Calculated properties

formula & space group & case & functional & remark & result \\
\hline
Lu2N & I4_1/amd & - & r²SCAN & - & density of states within about 0.2 eV of the Fermi energy 0.844 states/eV per atom \\
SrZrCu2Zn2 & P-3m1 & - & r²SCAN & - & density of states within about 0.2 eV of the Fermi energy 0.630 states/eV per atom; Drude plasma energy ħω_p averaged over directions 4.293 eV; in-plane Drude plasma frequency 5.077 eV; mean ρ_0 × λ over crystal directions 13.62 10⁻¹⁶ Ω m²; resistivity–mean free path product in the basal plane 9.974 10⁻¹⁶ Ω m² \\
EuMn2P2 & P-3m1 & - & GGA-PBEsol & - & density of states within about 0.2 eV of the Fermi energy 0.845 states/eV per atom; spin polarization near the Fermi level 38.19 %; highest spin moment of any atom 6.571 μ_B \\
AgMnO2 & C2/m & +1% isotropic strain within the (100) plane & GGA-PBEsol & not the ground state & density of states within about 0.2 eV of the Fermi energy 0.236 states/eV per atom; avg. Fermi velocity v_F 2.275 10⁵ m/s; spin polarization near the Fermi level 23.72 %; highest spin moment of any atom 3.321 μ_B; strain energy 1.472 meV/atom; ⟨σ_∥⟩ (tension positive) 1.774 GPa \\
LaZn2P2 & I4/mmm & - & GGA-PBEsol & - & density of states within about 0.2 eV of the Fermi energy 0.287 states/eV per atom; shear modulus (VRH average) 44.14 GPa; polycrystalline Young's modulus (Hill) 113.6 GPa; c11 182.2 GPa; c12 53.05 GPa; c13 47.58 GPa \\
Nb2V3Al & R-3m & - & LDA & - & density of states within about 0.2 eV of the Fermi energy 1.060 states/eV per atom \\
HfNb3C4 & Pm-3m & - & OFR2 & - & density of states within about 0.2 eV of the Fermi energy 0.320 states/eV per atom \\
VRu2Zn & P4/mmm & at a pressure of 12 GPa & HSE & - & density of states within about 0.2 eV of the Fermi energy 0.433 states/eV per atom; avg. Fermi velocity v_F 4.930 10⁵ m/s \\